{"compound": "the gas-phase dissociative ionization e⁻ + CH2FCHF2 → CHF2⁺ + CH2F + 2 e⁻", "system": "parent molecule: 1,1,2-trifluoroethane", "method": "ωB97M-V//ωB97X-D3(BJ)", "thermochemical threshold energy at 0 K [eV]": 12.60}
{"compound": "SiO2 on Si(001)", "system": "Si atom (bonded to 1 N at 1.82 Å and 3 Si at 2.35 to 2.43 Å; bonded to the added N; 5.0 Å into the Si from the interface) at N on Si's site with added H (charge 0; 3.5 Å into the Si from the interface) in a stack", "method": "r²SCAN ΔSCF on HSE06 geometries", "remark": "atoms' shifts narrowly missed their lab check; one small model of the interface; the frozen core made Si's shifts 12% too large in test molecules", "core-level Si 2p binding-energy shift (relative to the mean line inside the Si without the defect) [eV]": 0.96}
{"compound": "Si-Sn oxidation reaction of SiH2(OH)-SnH3 (a molecular model of SiGeSn) with aqueous peroxyacetic acid", "system": "stepwise oxidation mechanism, 3 additional explicit waters, etchant concentration 1 mol/L", "method": "PBE0-D3(BJ)/SMD//B3LYP-D4", "remark": "this method missed its lab check; the change with temperature is unreliable", "log10 of the Eyring rate per bond in s⁻¹ (80 °C, 1 mol/L of etchant)": 1.8}
{"compound": "methylated amorphous SiO2 (a model of SiOCH), with 2.8 Si-CH3 and 1.4 OH per nm²", "system": "inhibitor layer of HCOOH (bound by HCOOH + OH* → CHO2* + H2O), 1.45 nm² cell", "method": "rev-vdW-DF2//r²SCAN+rVV10", "remark": "r2SCAN+rVV10 missed its lab check on layers' densities and losses; one patch of a glass that a learned potential made; the slab may have a lower form", "reaction energy per added molecule (from 0 to 0.7 per nm²) [eV]": 0.12}
{"compound": "an SnS-type monolayer of SnSe", "system": "at -4% biaxial strain, relaxed from a polar start", "method": "r²SCAN+rVV10", "remark": "not checked against measurements", "lattice constant along the armchair axis [Å]": 4.302, "lattice constant along the zigzag axis [Å]": 4.009, "thickness between its outer atomic planes [Å]": 3.20, "polar displacement of the metals along the armchair axis [Å]": 0.253, "in-plane 2D polarization [pC/m]": 247, "effective charge of a metal atom over its polar displacement [e]": 5.3}
{"compound": "Mo2N", "space_group": "I41/amd", "system": "dissolved Al, rich limits set by the pure elements or spontaneous vacancies, ignoring other compounds", "method": "r²SCAN", "remark": "not checked against measurements; the host's order may not be its lowest; the perfect host can distort, which makes this less sure; a lower, rearranged form of the interstitial may be missing; a lower, disordered structure isn't counted; this route is in doubt", "equilibrium activation energy of diffusion as an interstitial, from its most stable site (Mo-rich) [eV]": 6.52, "equilibrium activation energy of diffusion as an interstitial, from its most stable site (N-rich) [eV]": 6.55}
{"compound": "gaseous Ru(EtCp)(dmpd)", "system": "name: (2,4-dimethylpentadienyl)(ethylcyclopentadienyl)ruthenium (DER)", "method": "r²SCAN-D4//ωB97X-D3(BJ)", "remark": "not checked against measurements; the ion is at best metastable", "adiabatic electron affinity (the anion is rearranged) [eV]": -0.38, "anion vertical detachment energy (the anion is rearranged) [eV]": 1.17}
{"compound": "amorphous InGaZnO4", "system": "Zn atom (neighbours O at 1.97, 2.05 and 2.18 Å; H at 1.72 and 1.77 Å; nearest metal Zn at 2.69 Å; 1.7 Å from the defect) at an O vacancy holding two H (charge 0; as two H on metals; the missing O was bonded to 1 Ga and 3 Zn; nearest metals Zn at 1.7 Å, Zn at 1.9 Å, Zn at 2.5 Å, Ga at 3.1 Å and In at 3.4 Å)", "method": "r²SCAN", "remark": "such values missed their lab check; a learned potential made the glass; the sign means little, as η is near 1", "quadrupole coupling C_Q of ⁶⁷Zn [MHz]": 11.0, "field-gradient asymmetry η": 0.95}
{"compound": "bare, unpassivated (110) NiAl", "system": "surface Ni atom (bonded to 6 Al and 4 Ni, and to Al of the adsorbate; 0.2 Å below the adsorbate-free surface's top heavy atom) beside intact adsorbed AlHMe2, 1.08 nm⁻² coverage", "method": "RPBE ΔSCF on r²SCAN+rVV10 geometries", "remark": "its lab check passed, but had no case like this; partly dissociated, with a bond stretched by over 18%", "core-level Ni 2p3/2 binding energy (from the Fermi level, calibrated to one measured line) [eV]": 852.86, "core-level Ni 2p3/2 binding-energy shift (relative to the substrate's own line) [eV]": -0.01}
{"compound": "loss of one H atom from adsorbed BH2N(CH3)2 to the Mo(110) surface, leaving BHN(CH3)2* and H*", "method": "RPBE//rev-vdW-DF2", "activation barrier from the adsorbed reactant [eV]": 0.45, "energy of the transition state relative to the gas-phase reactant [eV]": -0.90}
{"compound": "180° wall between polar domains on the (11-20) plane of wurtzite Zn0.833Ca0.167O", "system": "armchair 180° wall, one random site decoration, 240 sites", "method": "r²SCAN+rVV10", "mean bond length of Zn (inside a domain) [Å]": 1.978, "mean bond length of Ca (inside a domain) [Å]": 2.219, "mean bond length of Zn (at the wall) [Å]": 1.978, "mean bond length of Ca (at the wall) [Å]": 2.255}
{"compound": "gaseous ZnCl2(NCMe)", "system": "name: (acetonitrile)dichlorozinc", "method": "binary-encounter-Bethe (BEB) theory on Hartree-Fock orbitals with an ωB97M-V threshold", "remark": "not checked against measurements", "total electron-impact ionization cross section at 12 eV [Å²]": 0.545, "total electron-impact ionization cross section at 15 eV [Å²]": 2.40, "total electron-impact ionization cross section at 20 eV [Å²]": 5.54, "total electron-impact ionization cross section at 30 eV [Å²]": 10.1, "total electron-impact ionization cross section at 50 eV [Å²]": 14.0, "total electron-impact ionization cross section at 70 eV [Å²]": 14.9}
{"compound": "isolated neutral Ca–Nb diatomic system", "system": "most stable electronic state found", "method": "scalar-relativistic r²SCAN", "highest occupied orbital energy (1.2 Å apart) [eV]": -3.42, "highest occupied orbital energy (1.3 Å apart) [eV]": -2.79, "highest occupied orbital energy (1.4 Å apart) [eV]": -2.86, "highest occupied orbital energy (1.5 Å apart) [eV]": -2.69, "highest occupied orbital energy (1.6 Å apart) [eV]": -2.62, "highest occupied orbital energy (1.8 Å apart) [eV]": -3.22}
{"compound": "near-interface O vacancy in a-SiO2/β-Ga2O3(-201)", "system": "1.0 Å into the β-Ga2O3 from interface 1, total charge +1, reaction: H in the O vacancy → the vacancy + H on a nearby anion", "method": "r²SCAN + transition-state theory with a kT/h prefactor", "remark": "one path at one site in one model; not checked against measurements", "log10 of the zero-point-corrected forward rate per second (at 125 °C)": -10.9, "log10 of the zero-point-corrected forward rate per second (at 400 °C)": -0.9, "log10 of the zero-point-corrected reverse rate per second (at 125 °C)": 10.4, "log10 of the zero-point-corrected reverse rate per second (at 400 °C)": 11.7}
{"compound": "Si(001)-(2×1):Cl", "system": "reaction BH3(g) + Cl* → BH2* + HCl(g) (exchange with a surface group; the two bonds swap partners) at a surface Ge atom next to Si, 2.36 nm² supercell", "method": "HSE06-D3(BJ)//r²SCAN+rVV10", "remark": "its k-points omit Γ, so the gap may be too wide", "theoretical gap of the thin slab with its surface states (before the step) [eV]": 2.29, "highest occupied level of the slab (before the step, relative to vacuum) [eV]": -6.72, "lowest unoccupied level of the slab (before the step, relative to vacuum) [eV]": -4.43, "theoretical gap of the thin slab with its surface states (at the transition state) [eV]": 2.27, "theoretical gap of the thin slab with its surface states (after the step, with any gaseous product gone) [eV]": 2.29, "highest occupied level of the slab (after the step, with any gaseous product gone, relative to vacuum) [eV]": -6.63}
{"compound": "Si0.75Ge0.25(001)/SiO2 interface with Si0.75Ge0.25 pseudomorphically strained to Si", "system": "Si dangling bond (backed by two Si and one Ge, a centre of the Pb family) near the interface, 0.9 Å into the Si0.75Ge0.25 from interface 1, total charge 0, reaction: Si• + H2 → Si-H + H", "method": "r²SCAN + harmonic transition-state theory", "remark": "one path at one site in one model; the released atom ends up bonded, not free; only H's modes are counted; no tunnelling; the same calculation in HSE06 missed its lab check", "kinetic isotope effect on the forward rate, hydrogen over deuterium (at 125 °C)": 4.9, "kinetic isotope effect on the forward rate, hydrogen over deuterium (at 400 °C)": 2.9}